PdAsSe (space group P213)
functional: r2SCAN+rVV10
bulk modulus K: 110 GPa

Au2Sb3 (space group P63/mmc)
functional: r2SCAN+D4
bulk modulus K: 82 GPa

ScCu2 (space group I4/mmm)
functional: r²SCAN
bulk modulus K: 112 GPa

Pd3Ge4 (space group R-3m)
functional: GGA-PBEsol
bulk modulus K: 126 GPa

Ni3In7 (space group Im-3m)
functional: r²SCAN
bulk modulus K: 88 GPa

Sr2P2Se6 (space group P21/c)
functional: r2SCAN+rVV10
bulk modulus K: 33 GPa

VCo4Ga3 (space group I4/mmm)
functional: r²SCAN
bulk modulus K: 187 GPa

La4N3H (space group R-3m)
functional: r²SCAN
bulk modulus K: 88 GPa

Pb3SnTe4 (space group R-3m)
functional: r2SCAN+rVV10
bulk modulus K: 45 GPa

Zr2GeSi3 (space group C2221)
functional: r²SCAN
bulk modulus K: 130 GPa

Y2NiIn8 (space group P4/mmm)
functional: r²SCAN
bulk modulus K: 68 GPa

Y4Au3Ge (space group Amm2)
functional: r²SCAN
bulk modulus K: 88 GPa

SrFe2(SeO3)4 (space group P2/m)
functional: r2SCAN+U
bulk modulus K: 54 GPa

Mg2CdS3 (space group Cc)
functional: r2SCAN+rVV10
bulk modulus K: 61 GPa

SrAlGeH (space group P3m1)
functional: r²SCAN
bulk modulus K: 54 GPa

Ba2Nb5O9 (space group P4/mmm)
functional: r²SCAN
bulk modulus K: 194 GPa